Q: What does r²SCAN give for Y₂MgRu (space group Pnma)?
A: The reflectance (450 nm) is 59 %, the reflectance (550 nm) is 55 %, the reflectance (633 nm) is 56 % and the reflectance (650 nm) is 56 %.

Q: What does r²SCAN give for Sr₃Ga₁₀TiO₂₀ (space group C2/m)?
A: The hole mass (along b) is 1.7 m_e, the hole mass (at 31° from the normal to the ab plane) is 22 m_e and the hole mass (at 15° from [10−1]) is 42 m_e.

Task: estimate the r²SCAN+rVV10 result for KAgPaSe4 (space group P21/m).
Answer: energy of formation -1.1 eV per atom

Q: What does r²SCAN give for Sc₅Rh₆Al (space group Immm)?
A: The energy of formation is -1.1 eV per atom.

Q: What does r²SCAN give for Ag5ScSe4 (space group C2/m)?
A: The interband ε2 (0.5 eV) is 3.1, the interband ε2 (0.75 eV) is 5.3, the interband ε2 (1 eV) is 7.1, the interband ε2 (1.25 eV) is 6.8, the interband ε2 (1.5 eV) is 6.9 and the interband ε2 (2 eV) is 10.

Q: What does r²SCAN give for ErCu₂Ge₂ (space group I4/mmm)?
A: The colour CIELAB (L*) is 75, the colour CIELAB (a*) is 4, the colour CIELAB (b*) is 0.00 and the colour CIELAB (C*) is 4.

Q: What does r²SCAN+rVV10 shifted to the HSE06 gap give for Ba₂Zr₃S₈ (space group C2/m)?
A: The refractive index at long wavelengths is 2.47, the electronic permittivity is 6.10, the refractive index at 589 nm is 2.71, the birefringence at long wavelengths is 0.115, the birefringence at 589 nm is 0.207 and the onset of direct absorption at 1 per μm is 2.58 eV.

Task: estimate the r²SCAN with spin–orbit coupling result for K₂ZrF₆ (space group Cmcm).
Answer: r2SCAN gap with the coupling 6.65 eV